Simulation summary

With r²SCAN, we obtain for tetragonal IrCo7 (No. 139) (remark: doubtful: it includes the strain energy of another functional's geometry) a ΔHf of 0.0 eV per atom.

With MACE-MPA-0 (machine-learned potential), we obtain for tetragonal Ni9Fe2Si (No. 123) a ΔHf of -0.2 eV per atom.

With PET-OMat-S (machine-learned potential), we obtain for Ba2Ag6In (P-3m1) a ΔHf of -0.2 eV per atom.

Calculations on cubic RuScLi2O6 (No. 225) with LDA yield a ΔHf of -2.0 eV per atom.

When SiC (cubic, beta, F-43m) is measured, the formation enthalpy is -65.3 kJ/mol (298.15 K). Calculations on 36H-SiC with HSE06 (remark: doubtful: it includes the strain energy of another functional's geometry) yield a ΔHf of -0.3 eV per atom.

Calculations on LiLaTi2O6 (Amm2) with PBEsol yield a ΔHf of -3.2 eV per atom.

With PET-MAD-S 1.6 (machine-learned potential), we obtain for tetragonal Mo3Nb5 (No. 123) a ΔHf of -0.1 eV per atom.

Calculations on hexagonal RuZrSi (No. 189) with r²SCAN+SOC (remark: doubtful: it includes the strain energy of another functional's geometry) yield a ΔHf of -1.0 eV per atom.